First-principles data

| formula | space group | method | 300 K resistivity of 8-nm-wide square nanowires calculated with the r²SCAN functional [μΩ cm] |
|---|---|---|---|
| LaCoSiH | P4/nmm | DFT-r2SCAN | 50.3 |